First-principles data

silicon carbide [Iba2] by DFT-PBE → energy of mixing from Si and C in the Ia-3 structure 3.650 meV/atom